First-principles data

r²SCAN+rVV10 gives Y5Te5S2 (C2/m, #12) a principal component of the electric field gradient at the sulfur site of -1.50 ×10²¹ V/m², an EFG asymmetry parameter η at the S site of 0.45, a size of the S NMR quadrupolar coupling CQ of 2.51 MHz and a highest ν_NQR(S) of 1.30 MHz. r²SCAN+U gives GaMnMgO4 (P4122, #91) an n-type DOS effective mass of 7.7 mₑ, a Nc at 300 K of 5.3e+20 cm^-3, an energy separation to the next conduction band of the same spin of 0.00 eV, a mh of 47 mₑ, a density-of-states mass md* for holes of 34 mₑ and an effective density of states for holes at T = 300 K of 5e+21 cm^-3.